Calculated properties

| crystal | symmetry | case | functional | remark | result |
|---|---|---|---|---|---|
| amorphous indium gallium oxide with an atomic In:Ga ratio of 1:5 | - | Ga atom (with a share of the trapped electrons; neighbours O at 1.91, 1.91 and 1.94 Å; nearest metal Ga at 2.49 Å; 2.48 Å from the defect) at an O vacancy holding one H (charge -1; as H on metal; the missing O was bonded to 3 Ga; nearest metals Ga at 1.6 Å, Ga at 1.8 Å, Ga at 2.5 Å, Ga at 3.4 Å and Ga at 3.6 Å) | HSE06 ΔSCF on r2SCAN geometries | not checked against measurements; a learned potential made the glass; metals trap two of the electrons, and in HSE06 such forms are almost never as stable as charge +1; without the cell's charged background, about 0.2 eV higher per unit of positive charge | E_B(Ga 2p) − ⟨E_B(Ga 2p, defect-free film)⟩ -0.65 eV |
| gaseous GaCl2(NiPr2) | - | name: dichloro(diisopropylamido)gallium | binary-encounter-Bethe (BEB) theory on G0W0 levels//ωB97X-D3(BJ) | this method missed its lab check | peak electron-impact TICS 28.8 Å² |
| bare Mo(110) | - | Si atom (bonded to O and 3 C) of intact adsorbed SiMe3(OH), coverage 0.89 per nm² | r2SCAN on r2SCAN+rVV10 geometries | - | ground-state Bader charge of Si 2.89 e |
| H at an O vacancy site in amorphous In Sn oxide with In and Sn in the atomic ratio 5:1 | - | site-averaged | HSE06 + transition-state theory with r2SCAN prefactors | a learned potential made the glass; not checked against measurements; in r2SCAN it would probably ionise first at most sites | base-10 logarithm of the transition-state-theory rate (per second) of the lowest-barrier H hop between metal neighbors, q = +1, 100 °C -9.2; base-10 logarithm of the transition-state-theory rate (per second) of the lowest-barrier H hop between metal neighbors, q = +1, 250 °C -2.8; base-10 logarithm of the transition-state-theory rate (per second) of the lowest-barrier H hop between metal neighbors, q = +1, 400 °C 0.8 |
| amorphous gallium zinc oxide with an atomic Ga:Zn ratio of 2:1 | - | H atom (of a hydroxyl; nearest O at 0.963 and 2.61 Å; its O has Ga at 1.89 Å (which has 5 O)) at interstitial H (charge -1; as a hydroxyl; nearest metals Ga at 2.4 Å, Zn at 2.7 Å, Ga at 2.8 Å, Ga at 3.0 Å and Ga at 3.0 Å) | LAK on r2SCAN geometries | such values missed their lab check, which had only other elements; a learned potential made the glass; metals trap two of the electrons | C_Q (e²qQ/h) of ²H 0.313 MHz; quadrupolar asymmetry 0.05 |
| amorphous gallium zinc oxide with an atomic Ga:Zn ratio of 1:5 | - | Ga atom (bonded to 4 O; 2.49 Å from the defect) at an O vacancy (charge +2; the missing O was bonded to 1 Ga and 3 Zn; nearest metals Zn at 1.8 Å, Zn at 2.1 Å, Zn at 2.3 Å, Ga at 2.5 Å and Zn at 3.2 Å) | r2SCAN meta-GGA | such values missed their lab check; a learned potential made the glass | ⁷¹Ga quadrupolar coupling constant C_Q 18.1 MHz; quadrupolar asymmetry 0.54 |
| gas-phase oxidative addition IrCp + CH3OH → IrH(CH3O)Cp | - | - | PBE0-D3(BJ)//ωB97X-D3(BJ) | the same calculation in ωB97M-V missed its lab check on activation energies; strong spin-orbit coupling is left out | 298 K activation enthalpy for the triplet channel measured from the separated-reactant asymptote -52.6 kJ mol⁻¹ |
| gas-phase reaction Ni(CH2CHCH2)2 + HBr → Ni(CH2CHCH2)Br + CH3CHCH2 | - | - | r2SCAN-D4//ωB97X-D3(BJ) | the same calculation in ωB97M-V missed its lab check on transition metals' reaction enthalpies | ΔH_rxn at 298 K -23.8 kJ mol⁻¹ |
| the reaction TiCpCl3* → Ti(cyclo[CCHCHCHCH])Cl3* + H* on Al-terminated γ-TiAl(110) precovered with 7.3 Cl per nm² | - | 1.37 nm² cell | harmonic transition-state theory on optB88-vdW//rev-vdW-DF2 | the same calculation in rev-vdW-DF2 missed its lab check on clean surfaces' barriers; the surface itself rearranges; counts from the reactant's rearranged layer; the top may be too high, as its layer is in a higher form than the reactant's; the search may have missed a lower arrangement of the layer; may include a further rebuilding of the surface; the layer is metastable; any barrier to entering the layer is left out; may be too fast, as any rise to the separated fragments isn't counted | log₁₀ of the reaction probability per gas-surface collision at 300 °C, without blocking by the layer -5.2 |
| ordered Hf0.5Zr0.5O2 | Pc | Sr at the Hf position (Sr_Hf), net magnetization 1 μB (q = -1), 0 μB (q = -2) | HISS | one charge is never the lowest (negative U); such barriers missed their lab check, and real ones can be far lower | height of the crossing point above the initial-state minimum in the configuration coordinate diagram, electron capture at q = -1 1.34 eV; Marcus electron-capture barrier, q = -1 1.78 eV |
| clean TiC(100) surface | - | ordered monolayer of the carboxylic acid C5H10O2 (R-COOH → RCOO* + ½ H2, R = butyl), 1-molecule cell, 5.36 molecules/nm² | rev-vdW-DF2 | not checked against measurements | average reaction energy per adsorbate (uncoated surface and gas as reference, negative = favourable) -1.22 eV; energy change per unit area on reaction of the gas with the uncoated surface (negative if energy is released) -6.5 eV/nm²; work function of the bare surface 4.69 eV |
| sinoite (disilicon dinitride oxide) | - | Cr at the Si position (Cr_Si), net magnetization 3 μB (q = -1), 4 μB (q = -2) | HISS | - | generalised configuration coordinate offset ΔQ between the -1 and -2 charge states 1.66 amu^½ Å; maximum ionic displacement between the -1 and -2 charge states 0.18 angstrom |